Within B3PW91, InBiTe in Pnma is found to have a computed largest energy gap near the Fermi level of 1.379 eV and a computed E<sub>gap</sub> (HOMO-LUMO) of 1.379 eV.
Pt replacing Cu (Pt<sub>Cu</sub>) in Cu<sub>2</sub>B<sub>2</sub>S<sub>3</sub>Se in C2 (1 out of 8) was studied in DFT (PBEsol), where its ΔE<sub>sub</sub> equals 1.44 eV.
RhPt3Sb8 in R-3 was studied in r2SCAN+rVV10, where its D(E) averaged from about 0.4 eV below to about 0.4 eV above E<sub>F</sub> equals 0.360 states/eV per atom.
A (11-20) film of RbRuF6 (about 8 Å thick) was studied in HISS, where its ionization energy equals 11.18 eV.
Within HSE06 hybrid DFT, a neutral Ge vacancy (site 2 of 2) in Ge3Si5 in P-4m2 (32-atom cell) is found to have a computed E<sub>gap</sub> (HOMO-LUMO) of 0.000 eV.
The (101) surface of BaIr2Sn2 in I4/mmm (12.5 Å film) was studied in HSE06 hybrid DFT (remark: doubtful: it includes the strain energy of another functional's geometry), where its surface energy equals 1.02 J/m^2.
The (311) facet of Cu3Au-type Ni<sub>3</sub>In (t<sub>film</sub> = 5.6 Å) was studied in DFT (PBEsol), where its vacuum work function equals 4.45 eV.
Within DFT (PBEsol), the (100) facet of Ag<sub>2</sub>GeSSe<sub>2</sub> in Cmc2<sub>1</sub> (t<sub>film</sub> = 6.1 Å) is found to have an EA of 4.33 eV.
Within HSE06 hybrid DFT, the (11-20) facet of Cd<sub>3</sub>HgS<sub>2</sub>Se<sub>2</sub> in R3m (t<sub>film</sub> = 4.2 Å) is found to have an ionization energy of 6.28 eV.
Within HSE06 hybrid DFT, Hf replacing Sc (Hf<sub>Sc</sub>) (14-fold site) in Sc<sub>2</sub>Pd in Fd-3m (1 out of 16) (remark: doubtful: it includes the strain energy of another functional's geometry) is found to have a ΔE<sub>sub</sub> of 0.49 eV.
The (010) facet of Pt<sub>2</sub>B in Pnnm (t<sub>film</sub> = 13.9 Å) was studied in HSE06 hybrid DFT (remark: doubtful), where its D(E) averaged from about 0.2 eV below to about 0.2 eV above E<sub>F</sub> equals 0.195 states/eV per atom.
Within HSE06 hybrid DFT, the neutral Au vacancy (V<sub>Au</sub>) (next to 7 In and 1 Sb) in Au<sub>3</sub>In<sub>4</sub>Sb<sub>2</sub> in P3m1 (36-atom supercell) is found to have a D(E) averaged from about 0.4 eV below to about 0.4 eV above E<sub>F</sub> of 0.320 states/eV per atom.
Within r2SCAN+rVV10, the (100) surface of SrNi4P2 in Cmmm (9.7 Å film) (remark: doubtful: it includes the strain energy of another functional's geometry) is found to have a surface energy of 1.66 J/m^2.
Within PET-MAD-S 1.6 (machine-learned potential), the neutral N vacancy (V<sub>N</sub>) in Sc<sub>5</sub>CN<sub>4</sub> in I4/m (30-atom cell, chemical potentials of the pure elements) is found to have an E<sub>f</sub> of 2.48 eV.
Hf<sub>3</sub>In<sub>4</sub> in P4/mbm was studied in HSE06 hybrid DFT, where its computed E<sub>gap</sub> equals 0.00 eV.
Within DFT (PBEsol), TiIrGe in Pnma is found to have a V/N of 15.0 Å³/atom.
Within r2SCAN+rVV10, a sheet of Sn2SSe3 in R-3m (1 layer) is found to have an ionization energy of 6.46 eV.
In replacing Mg (In<sub>Mg</sub>) in MgYAu<sub>2</sub> in P6<sub>3</sub>/mmc (1 out of 8) was studied in r2SCAN meta-GGA, where its unit-cell edge length a equals 4.648 Å, its c equals 9.029 Å, its mean distance between the dopant and its 6 nearest neighbours equals 2.853 Å and its change in average atomic volume equals 0.386 %.
Within DFT-LDA, Ti<sub>4</sub>InC<sub>2</sub>P in P-6m2 is found to have a computed E<sub>gap</sub> of 0.00 eV.
Nb<sub>6</sub>Mn<sub>5</sub>Ru in Immm was studied in HISS, where its computed E<sub>gap</sub> equals 0.00 eV.
Within WC, the (001) facet of PdNi<sub>4</sub>S<sub>8</sub> in F-43m (t<sub>film</sub> = 14.2 Å) is found to have a computed E<sub>gap</sub> of 0.00 eV.
CoPd<sub>2</sub> in C2/m was studied in HSE06 hybrid DFT, where its computed E<sub>gap</sub> equals 0.00 eV.
Within HSE06 hybrid DFT, the (001) facet of SrCuS<sub>2</sub> in Cmcm (t<sub>film</sub> = 6.8 Å) is found to have a vacuum work function of 4.13 eV.
The (010) facet of IrTe<sub>5</sub> in C2/m (t<sub>film</sub> = 10.2 Å) was studied in HSE06 hybrid DFT, where its D(E) averaged from about 0.2 eV below to about 0.2 eV above E<sub>F</sub> equals 0.417 states/eV per atom.
Within r2SCAN meta-GGA, the (11-20) surface of Nb4InC2P in P-6m2 (8.0 Å film) is found to have a surface energy of 2.45 J/m^2.
A neutral Cr vacancy in Nb2Cr3Si in R-3m (24-atom cell, from the pure elements) was studied in r2SCAN-L, where its E<sub>f</sub> equals 2.73 eV.
Within DFT (PBEsol), Sb replacing Se (Sb<sub>Se</sub>) (next to 2 Cd and 2 Zn) in CdZn<sub>3</sub>Se<sub>4</sub> in Amm2 (1 out of 16) (remark: doubtful: the moment doesn't fit the electron count, so bands are partly filled on this k-mesh) is found to have a total magnetization of the cell of 0.852 μ_B and a maximum spin magnetic moment on a single atom of 0.186 μ_B.
Within DFT (PBEsol), the (11-20) facet of Mg<sub>2</sub>HgZnTe<sub>4</sub> in P3m1 (t<sub>film</sub> = 6.7 Å) is found to have a surface energy of 0.27 J/m^2.
Within r2SCAN+SOC, vanadium replacing Ta in TaWMoP<sub>3</sub> in R3 (1 out of 4) is found to have a ΔE<sub>sub</sub> of 0.06 eV.
Neutral I on the Hg site (I<sub>Hg</sub>) in KHgC<sub>2</sub>N<sub>2</sub>I in Cmcm (28-atom cell, chemical potentials of the pure elements) was studied in r2SCAN+rVV10, where its E<sub>f</sub> equals 2.26 eV.
Within WC, Se substituting for S in KCrS2O8 in P-3 (1 in 6) is found to have a total magnetization of the cell of 9 μ_B and a maximum spin magnetic moment on a single atom of 2.697 μ_B.
Within DFT (PBEsol), the (111) facet of cesium hexabromouranate(IV) in Fm-3m (t<sub>film</sub> = 6.4 Å) is found to have a maximum spin magnetic moment on a single atom of 1.922 μ_B.